Computed values

| crystal | symmetry | functional | remark | magnetic moment [μB/atom] |
|---|---|---|---|---|
| Bi1 Se4 V1 | No. 187 | DFT (LDA) | - | 0.15 |
| CsFe2Se3 | Cmcm | DFT-r2SCAN | not the ground state | 1.12 |
| Mo3 S4 Se4 V1 | No. 156 | DFT-PBE | - | 0.07 |
| Co1 Ir1 Mn6 N2 | No. 225 | DFT-PBE | - | 0.95 |